First-principles data

DFT-r2SCAN gives TiTaH4 in Pmmn a volume of 7.4 Å³/atom.